First-principles data

Task: estimate the revPBE result for CsCl-type LiMg (at 6 gigapascals).
Answer: volume 17.5 Å³/atom

Task: estimate the PET-OMat-S (machine-learned potential) result for CoCu3 (P4/mmm).
Answer: volume 11.6 Å³/atom